At the r2SCAN level, monoclinic BaPt2SnBi(101) (space group No. 11) shows a work function φ of 2.90 eV.
According to r2SCAN, orthorhombic Rh2ZrSi(110) (space group No. 62) has a work function φ of 4.55 eV.
According to r2SCAN, the (110) surface of YbSn3 (space group Pm-3m) has a work function φ of 3.60 eV.
At the r2SCAN level, the (001) surface of Y3ZnN (space group Pnma) shows a work function φ of 2.55 eV.